Computed values

Compound; System; Functional; Remark; Adsorption energy for molecular (undissociated) adsorption, negative if favorable [eV]
SiOCH model surface of methylated a-SiO2 (2.8 Si-CH3/nm², 1.4 OH/nm²); butyltrihydroxysilane adsorbed, 1.45 nm² cell; HSE06-D3(BJ)//r²SCAN+rVV10; "not checked against measurements; one patch of a glass that a learned potential made; the slab may have a lower form"; -1.23